{"formula": "ordered BaAl₁.₅Ga₀.₅O₄", "sg": "P1, triclinic", "xc": "DFT-PBEsol", "direction-averaged hole mass m_h (harmonic mean) [m0]": 1.661, "shear modulus (VRH average) [GPa]": 37.94, "Hill Young's modulus E_H [GPa]": 99.01, "max. Γ phonon freq. (computed cell) [cm-1]": 901.9, "excess enthalpy over a mechanical mixture of Ama2 BaAl₂O₄ and Ama2 BaGa₂O₄ [meV atom⁻¹]": 2.848, "Poisson's ratio (Hill)": 0.305}
{"formula": "KInO₂", "sg": "P6₃/mmc, hexagonal", "xc": "DFT-r2SCAN", "remark": "doubtful", "direction-averaged hole mass m_h (harmonic mean) [m0]": 1.750}
{"formula": "ZrGe₅N₈", "sg": "R3̄m, rhombohedral", "xc": "DFT-PBEsol", "direction-averaged hole mass m_h (harmonic mean) [m0]": 0.394, "shear modulus (VRH average) [GPa]": 130.0, "Hill Young's modulus E_H [GPa]": 323.3, "elastic tensor component C11 [GPa]": 421.5, "elastic tensor component C12 [GPa]": 127.2}
{"formula": "NaAcSbH", "sg": "P6̄m2, hexagonal", "xc": "rVV10", "direction-averaged hole mass m_h (harmonic mean) [m0]": 0.718}
{"formula": "ScBiSb₂Te₆", "sg": "R3m, rhombohedral", "xc": "DFT (LDA)", "direction-averaged hole mass m_h (harmonic mean) [m0]": 0.119}
{"formula": "LiNbRhTl", "sg": "F4̄3m, cubic", "xc": "MS-B86bl", "direction-averaged hole mass m_h (harmonic mean) [m0]": 0.339}
{"formula": "MgHgS2", "sg": "C2/m", "xc": "SG4", "remark": "doubtful", "direction-averaged hole mass m_h (harmonic mean) [m0]": 0.655}
{"formula": "BaSrAuP", "sg": "F4̄3m, cubic", "xc": "DFT-r2SCAN", "direction-averaged hole mass m_h (harmonic mean) [m0]": 0.261}
{"formula": "KBiSe2", "sg": "R3m", "xc": "TASK", "direction-averaged hole mass m_h (harmonic mean) [m0]": 1.372}
{"formula": "CsMg₂Cd₂As₃", "sg": "P4mm, tetragonal", "xc": "SCAN", "direction-averaged hole mass m_h (harmonic mean) [m0]": 0.402}
{"formula": "Zn4SnGeO8", "sg": "C2/m", "xc": "DFT-r2SCAN", "remark": "doubtful", "direction-averaged hole mass m_h (harmonic mean) [m0]": 1.233}
{"formula": "Be₃Mg₅S₆Se₂", "sg": "P3m1, trigonal", "xc": "DFT-PBEsol", "direction-averaged hole mass m_h (harmonic mean) [m0]": 0.575, "shear modulus (VRH average) [GPa]": 20.74, "Hill Young's modulus E_H [GPa]": 56.12, "elastic tensor component C11 [GPa]": 93.96, "elastic tensor component C12 [GPa]": 45.74}